Computed values

## ZrHf3O8 (C222)
PET-OMat-S (machine-learned potential) results
remark: without LO-TO splitting
top optical phonon: 785 cm⁻¹

## wurtzite cadmium selenide (P63mc)
DFT (PBE) results
shear modulus (Hill average): 14.91 GPa
Young's modulus (Hill average): 40.32 GPa
elastic constant C11: 66.56 GPa
elastic constant C12: 37.94 GPa
elastic constant C13: 31.18 GPa
experiment: shear modulus 15.3 GPa, Young's modulus 50 GPa, C11 74.1 GPa (hexagonal, single crystal, 298 K), C12 46.09 GPa (single crystal, 298 K), C13 39.3 GPa (hexagonal, single crystal, constant electric field)

## GaB5As6 (Pmm2), -2% uniaxial strain along [001]
HSE06@PBE results
calculated smallest direct gap: 1.045 eV

## Janus SnSSe
HSE06@PBE results
calculated smallest direct gap: 1.984 eV

## Nb3TaN4 (Pmm2)
MACE-MPA-0 (machine-learned potential) results
volume: 11.0 Å³ per atom

## SnSi2Ge3 (P3m1), +0.8% uniaxial strain along [1-100]
SCAN results
density of states within about 0.2 eV of the Fermi level: 0.024 states/eV per atom

## CaSrLi8B4O12 (P2/m)
DFT (PBE) results
mean electron mass: 0.61 electron masses

## Hf3Ge2 (P4/mbm)
rSCAN results
density of states within about 0.2 eV of the Fermi level: 0.611 states/eV per atom